- Li$_2$Co$_3$O$_6$ in Cc: r2SCAN+U occupation n_3d per Co atom 7.1, barycentre of the filled part of the Co 3d band referenced to the valence band edge E$_v$ -2.45 eV, occupation n_2p per O atom 5.0, barycentre of the filled part of the O 2p band referenced to the valence band edge E$_v$ -3.20 eV
- Fr$_4$CoO$_4$ in C2/m: r2SCAN+U+rVV10 occupation n_3d per Co atom 6.8, barycentre of the filled part of the Co 3d band referenced to the valence band edge E$_v$ -4.65 eV, occupation n_2p per O atom 5.1, barycentre of the filled part of the O 2p band referenced to the valence band edge E$_v$ -1.87 eV